DFT results

r2SCAN predicts that Ca₂MgAu₄Al₃ in P4̄m2, no. 115 has an incompressibility of 80 GPa.
r2SCAN predicts that Ba2Pt3RhO12 in R-3m has an incompressibility of 131 GPa.